## Li2H3IO6 (space group P63)
r2SCAN+rVV10 results
magnetic moment: 0.00 μ_B/atom

## BaSc4Ru2Ge (space group Cmcm)
r2SCAN+rVV10 results
volume per atom: 22.1 Å^3/atom

## CoNbO4 (space group I41md)
r2SCAN meta-GGA results
crystal density: 5.85 g/cm^3
E_hull (compound itself excluded from the hull): 68 meV atom⁻¹
E_coh: 5.92 eV per atom

## SrAgAsO4 (space group Cmcm)
an optimally tuned hybrid with spin-orbit coupling results
calculated band-gap energy: 5.03 eV

## LaNiPb3 (space group Cmmm), (0 1 0)-oriented surface, nonmagnetic calculation
r2SCAN meta-GGA results
vacuum work function: 4.30 eV

## CePt12 (space group I4/mmm)
DFT (PBEsol) results
heat of formation: -0.23 eV per atom

## Li6Be2O5 (space group P-1)
r2SCAN meta-GGA results
compression modulus: 85 GPa

## Tb3Ir2Ge3 (space group Cmcm), (0 0 1)-oriented surface
the study of adsorption in the RPA (on RPBE's orbitals and structures) results
ΔE_RPA(top − best non-top site) for CO: 0.22 eV

## MoIn15Al16Sb32 (space group P-42m)
r2SCAN meta-GGA results
remark: the magnetic order is undecided
magnetic moment: 0.05 μ_B/atom

## Sc2HfO5 (space group Cmcm)
r2SCAN meta-GGA results
ion-clamped dielectric constant: 3.88
lowest Γ-point optical vibrational wavenumber: 90 cm⁻¹
max. Gamma-point phonon frequency (incl. LO/TO splitting): 829 cm⁻¹

## K2Si2O5 (space group I4/mcm)
HSE06 hybrid DFT results
calculated direct band gap: 4.94 eV

## RuSbAs (space group P21/c)
r2SCAN meta-GGA results
magnetic moment: 0.00 μ_B/atom

## Ba2PbUO6 (space group P21/c), substitutional N impurity at the O site (N_O)
the study of a defect (r2SCAN, against HSE06's band edges) results
formation energy of the defect with the Fermi level at mid-gap, under growth conditions that favour it: 2.72 eV

## Na2Ba4O5 (space group P-3m1)
r2SCAN+rVV10 results
compression modulus: 73 GPa

## Ba2CeBiO6 (space group P-1)
r2SCAN meta-GGA results
crystal density: 7.06 g/cm^3
E_hull (compound itself excluded from the hull): 11 meV atom⁻¹
E_coh: 5.44 eV per atom

## Ta35WN18 (space group Cm), (001) surface
r2SCAN meta-GGA results
E_surf: 2.97 J m-2